DFT results

With r2SCAN+rVV10, we obtain for YTa3S6 [P6322] a shear modulus of 63 GPa and a modulus of elasticity of 155 GPa.